DFT results

Sr4S3O (Pm-3m, #221) / r²SCAN (remark: doubtful: it includes the strain energy of another functional's geometry) / mixing energy relative to SrO and SrS in the Fm-3m structure 166.1 meV per atom